DFT-LDA gives Y-doped wurtzite AlN with Y on 8.33% of cation sites (cell and ions relaxed to zero stress, one Al44Y4N48 SQS cell, single ferroelectric domain) (remark: not checked against measurements) a piezoelectric tensor component e33 of 1.87 C m⁻², a piezoelectric tensor component e31 of -0.73 C m⁻², a piezoelectric tensor component e15 of -0.38 C m⁻² and an effective piezoelectric stress coefficient e31,f of a clamped film of -1.45 C m⁻².
HSE06 hybrid DFT predicts that polar orthorhombic (Pca21) Hf0.75Zr0.25O2 with La on 6.25% of the cation sites and compensating vacancies on 1.56% of the O sites (stress-free, one quasi-random Hf23Zr7La2O63 cell, single domain, axis 1 the long one and 3 along the polarization as counted from fluorite) (remark: not checked against measurements) has a piezoelectric tensor component e33 of -1.34 C m⁻², a piezoelectric tensor component e31 of -1.89 C m⁻², a piezoelectric tensor component e32 of -1.54 C m⁻², a piezoelectric tensor component e15 of -0.40 C m⁻² and a piezoelectric tensor component e24 of 0.50 C m⁻².